DFT results

Cd$_{3}$AlGa$_{2}$Bi$_{3}$Te$_{3}$ (space group Cm) was studied in AM05 (remark: doubtful: it includes the strain energy of another functional's geometry), where its alloy formation enthalpy from the R3m parent compounds CdAlBiTe and CdGaBiTe equals 1.113 meV atom⁻¹.